Simulation summary

When Sr3Ga2P4 [C2/c] is calculated with r²SCAN, the volume is 25 Å³/atom.